{"compound": "gas-phase dissociation Mg(vinyl)Cl⁻ → MgCl⁻ + C2H3", "method": "ωB97M-V//ωB97X-D3(BJ)", "remark": "not checked against measurements", "reaction energy for dissociation at 0 K [eV]": 2.02}
{"compound": "gas-phase dissociation PH(OMe)⁻ → P(OMe)⁻ + H", "method": "ωB97M-V//ωB97X-D3(BJ)", "remark": "not checked against measurements", "reaction energy for dissociation at 0 K [eV]": 3.29}
{"compound": "formation of the F⁺ fragment ion from gaseous FCN⁺ by neutral loss of CN", "system": "parent molecule: cyanogen fluoride", "method": "ωB97M-V//ωB97X-D3(BJ)", "remark": "not checked against measurements; unsure, as CCSD(T) disagrees", "reaction energy for dissociation at 0 K [eV]": 9.88}
{"compound": "gas-phase dissociation InH3(PMe3)⁺ (in loosely held pieces) → InH2(PMe3) + H⁺", "method": "ωB97M-V//ωB97X-D3(BJ)", "remark": "not checked against measurements", "reaction energy for dissociation at 0 K [eV]": 9.68}
{"compound": "the gas-phase dissociation GeBrI⁺ → GeI + Br⁺", "method": "ωB97M-V//ωB97X-D3(BJ)", "remark": "not checked against measurements", "reaction energy for dissociation at 0 K [eV]": 5.71}
{"compound": "gas-phase dissociation SnMe2(NH2)⁻ → SnMe2 + NH2⁻", "method": "ωB97M-V//ωB97X-D3(BJ)", "remark": "not checked against measurements", "reaction energy for dissociation at 0 K [eV]": 3.06}
{"compound": "the gas-phase dissociation Hf(OMe)4(NCMe)⁺ → Hf(OMe)3(NCMe) + OCH3⁺ (rearranged)", "system": "NCMe: acetonitrile", "method": "ωB97M-V//ωB97X-D3(BJ)", "remark": "not checked against measurements", "reaction energy for dissociation at 0 K [eV]": 3.57}
{"compound": "gas-phase dissociation Si(NMe2)3⁺ → Si(NMe2)2⁺ + NMe2", "method": "ωB97M-V//ωB97X-D3(BJ)", "remark": "not checked against measurements", "reaction energy for dissociation at 0 K [eV]": 4.66}
{"compound": "gas-phase dissociation Co(C2Me2)(CO)(NO)⁻ → Co(CO)(NO)⁻ + MeC≡CMe", "system": "C2Me2: 2-butyne", "method": "ωB97M-V//ωB97X-D3(BJ)", "remark": "not checked against measurements; the double hybrid and the other functionals disagree; spin-contaminated", "reaction energy for dissociation at 0 K [eV]": 0.60}
{"compound": "the gas-phase dissociation PH2Br⁻ → PH2⁻ + Br", "method": "ωB97M-V//ωB97X-D3(BJ)", "remark": "not checked against measurements", "reaction energy for dissociation at 0 K [eV]": 2.39}
{"compound": "gas-phase dissociation GaH2(NMe2)⁺ → GaH2 + NMe2⁺", "method": "ωB97M-V//ωB97X-D3(BJ)", "remark": "not checked against measurements; a ground state's spin is unsure; the ion is taken intact, though it has a lower isomer", "reaction energy for dissociation at 0 K [eV]": 4.36}
{"compound": "gas-phase dissociation AlMe(OH)⁺ → Al(OH) + CH3⁺", "method": "ωB97M-V//ωB97X-D3(BJ)", "remark": "not checked against measurements", "reaction energy for dissociation at 0 K [eV]": 4.55}